pyrochlore yttrium dititanate
functional: HSE06 with spin-orbit coupling where it matters, at 300 K
electron density-of-states effective mass (HSE06): 1.56 m₀

Ho3ScO6 (Ia-3)
functional: HSE06 with spin-orbit coupling where it matters, at 300 K
remark: without spin-orbit coupling
electron density-of-states effective mass (HSE06): 0.59 m₀

In$_3$AlO$_6$ (R$\bar{3}$, rhombohedral)
functional: HSE06 with spin-orbit coupling where it matters, at 300 K
electron density-of-states effective mass (HSE06): 0.26 m₀

BaMg$_3$GeN$_4$ (P$\bar{1}$, triclinic), carriers: electrons
functional: HSE06 with spin-orbit coupling where it matters, at 300 K
electron density-of-states effective mass (HSE06): 1.71 m₀

Ga$_3$AlN$_4$ (Cm, monoclinic)
functional: HSE06 with spin-orbit coupling where it matters, at 300 K
electron density-of-states effective mass (HSE06): 0.23 m₀

Ca$_3$Al$_2$P$_4$ (C2/c, monoclinic), carriers: electrons
functional: HSE06 with spin-orbit coupling where it matters, at 300 K
electron density-of-states effective mass (HSE06): 1.01 m₀

HfGe$_2$O$_6$ (C2/c, monoclinic)
functional: HSE06 with spin-orbit coupling where it matters, at 300 K
electron density-of-states effective mass (HSE06): 0.55 m₀

cubic lead zirconate (Pm$\bar{3}$m, cubic)
functional: HSE06 with spin-orbit coupling where it matters, at 300 K
electron density-of-states effective mass (HSE06): 0.68 m₀

orthorhombic beryllium silicon nitride (Pna2$_1$, orthorhombic)
functional: HSE06 with spin-orbit coupling where it matters, at 300 K
electron density-of-states effective mass (HSE06): 0.75 m₀

alpha-bismuth niobate
functional: HSE06 with spin-orbit coupling where it matters, at 300 K
electron density-of-states effective mass (HSE06): 2.28 m₀

Ca$_2$InTaO$_6$ (P2$_1$/c, monoclinic)
functional: HSE06 with spin-orbit coupling where it matters, at 300 K
electron density-of-states effective mass (HSE06): 0.87 m₀

Sr$_3$Ga$_2$O$_6$ (C2/m, monoclinic)
functional: HSE06 with spin-orbit coupling where it matters, at 300 K
electron density-of-states effective mass (HSE06): 0.36 m₀

Y2Ga3Al3(BO3)8 (P1)
functional: HSE06 with spin-orbit coupling where it matters, at 300 K
electron density-of-states effective mass (HSE06): 2.68 m₀

La$_2$SiO$_5$ (lanthanum oxyorthosilicate) (P2$_1$/c, monoclinic)
functional: HSE06 with spin-orbit coupling where it matters, at 300 K
electron density-of-states effective mass (HSE06): 0.79 m₀

La6UO12 (R-3)
functional: HSE06 with spin-orbit coupling where it matters, at 300 K
electron density-of-states effective mass (HSE06): 21.41 m₀

La$_3$YO$_6$ (Ia$\bar{3}$, cubic)
functional: HSE06 with spin-orbit coupling where it matters, at 300 K
electron density-of-states effective mass (HSE06): 0.61 m₀

InGa$_3$O$_6$ (Cm, monoclinic)
functional: HSE06 with spin-orbit coupling where it matters, at 300 K
electron density-of-states effective mass (HSE06): 0.27 m₀

InGaN2 (Pmc21)
functional: HSE06 with spin-orbit coupling where it matters, at 300 K
electron density-of-states effective mass (HSE06): 0.14 m₀

Bi4O7 (P-1)
functional: HSE06 with spin-orbit coupling where it matters, at 300 K
electron density-of-states effective mass (HSE06): 1.48 m₀

LaCO (C2/m)
functional: HSE06 with spin-orbit coupling where it matters, at 300 K
electron density-of-states effective mass (HSE06): 3.50 m₀

MgTiN$_2$ (R$\bar{3}$m, rhombohedral)
functional: HSE06 with spin-orbit coupling where it matters, at 300 K
electron density-of-states effective mass (HSE06): 1.20 m₀

Ga$_7$AlO$_{12}$ (P$\bar{1}$, triclinic)
functional: HSE06 with spin-orbit coupling where it matters, at 300 K
electron density-of-states effective mass (HSE06): 0.29 m₀

Sr$_2$ScGaO$_5$ (Ima2, orthorhombic)
functional: HSE06 with spin-orbit coupling where it matters, at 300 K
electron density-of-states effective mass (HSE06): 0.46 m₀

corundum-type indium oxide
functional: HSE06 with spin-orbit coupling where it matters, at 300 K
electron density-of-states effective mass (HSE06): 0.21 m₀

LaV$_3$O$_9$ (P2$_1$/m, monoclinic)
functional: HSE06 with spin-orbit coupling where it matters, at 300 K
electron density-of-states effective mass (HSE06): 4.40 m₀

thortveitite-type indium disilicate
functional: HSE06 with spin-orbit coupling where it matters, at 300 K
electron density-of-states effective mass (HSE06): 0.38 m₀

CdZnS$_2$ (P$\bar{4}$m2, tetragonal), carriers: electrons
functional: HSE06 with spin-orbit coupling where it matters, at 300 K
electron density-of-states effective mass (HSE06): 0.19 m₀

MgCdO$_2$ (R$\bar{3}$m, rhombohedral)
functional: HSE06 with spin-orbit coupling where it matters, at 300 K
electron density-of-states effective mass (HSE06): 0.26 m₀

BaGe$_2$O$_5$ (barium digermanate) (Cmce, orthorhombic)
functional: HSE06 with spin-orbit coupling where it matters, at 300 K
electron density-of-states effective mass (HSE06): 0.33 m₀

Cd$_4$BeSe$_5$ (I$\bar{4}$, tetragonal), carriers: electrons
functional: HSE06 with spin-orbit coupling where it matters, at 300 K
electron density-of-states effective mass (HSE06): 0.14 m₀

double perovskite Ba2MgUO6
functional: HSE06 with spin-orbit coupling where it matters, at 300 K
electron density-of-states effective mass (HSE06): 49.11 m₀

Ba4Ta2O9 (P63/m)
functional: HSE06 with spin-orbit coupling where it matters, at 300 K
electron density-of-states effective mass (HSE06): 1.98 m₀